Simulation summary

| Compound | Symmetry | System | Method | Remark | Result |
|---|---|---|---|---|---|
| monoclinic Fe₃Co₂Ni₇ | C2, #5 | -1% biaxial strain in the (001) plane | mBEEF | - | electronic density of states near the Fermi level (within about 0.4 eV) 0.516 states/eV per atom; DOS spin polarization near E_F -47.26 %; maximum local spin moment 3.042 Bohr magnetons |
| rhombohedral GeZr₆C₆Sn | R3m, #160 | - | r²SCAN | - | electronic density of states near the Fermi level (within about 0.4 eV) 0.224 states/eV per atom |
| trigonal CdCu₇O₈ | P3m1, #156 | -1.5% biaxial strain in the (0001) plane | DFT-LDA | - | electronic density of states near the Fermi level (within about 0.4 eV) 0.978 states/eV per atom |
| trigonal TaSn₃S₂Se₆ | P3m1, #156 | at 1.5 GPa | r2SCAN+D3(BJ) | - | electronic density of states near the Fermi level (within about 0.4 eV) 0.196 states/eV per atom |
| monoclinic Ta₄MoRuC₂N₄ | Cm, #8 | +1% biaxial strain in the (001) plane | r²SCAN | - | electronic density of states near the Fermi level (within about 0.4 eV) 0.410 states/eV per atom; E(ε) − E(0) 3.124 meV per atom; mean in-plane stress σ_∥ (positive = tensile) 4.459 GPa |
| orthorhombic NbB | Pnma, #62 | - | rev-vdW-DF2 | - | electronic density of states near the Fermi level (within about 0.4 eV) 0.234 states/eV per atom |
| UPdSb2 | P4/nmm | +1% biaxial strain in the (001) plane | PBEsol+SOC | - | electronic density of states near the Fermi level (within about 0.4 eV) 1.475 states/eV per atom; maximum local spin moment 1.448 Bohr magnetons; maximum on-site orbital magnetic moment (absolute value) 2.466 Bohr magnetons |
| trigonal Nb₅TiC₃N₃ | P3m1, #156 | - | GGA-PBEsol | - | electronic density of states near the Fermi level (within about 0.4 eV) 0.557 states/eV per atom; DOS spin polarization near E_F 4.02 %; maximum local spin moment 0.334 Bohr magnetons |
| orthorhombic Fe₃CoNi₈ | Cmmm, #65 | +1.5% biaxial strain in the (001) plane, other dimensions held | mBEEF | - | electronic density of states near the Fermi level (within about 0.4 eV) 0.536 states/eV per atom; DOS spin polarization near E_F -47.26 %; maximum local spin moment 3.138 Bohr magnetons |
| triclinic C₁₀H₆Br₂AgI₄N₂ | P1̄, #2 | - | DFT-LDA | doubtful: the average over energy may be far from the value at the Fermi level itself, and can even change the other way | electronic density of states near the Fermi level (within about 0.4 eV) 0.114 states/eV per atom |
| rhombohedral MnIr₂Zn | R3̄m, #166 | - | r²SCAN | - | electronic density of states near the Fermi level (within about 0.4 eV) 0.523 states/eV per atom; maximum local spin moment 3.536 Bohr magnetons |
| In6PSb5 | Pmmm | - | SCAN+rVV10 | - | electronic density of states near the Fermi level (within about 0.4 eV) 0.496 states/eV per atom |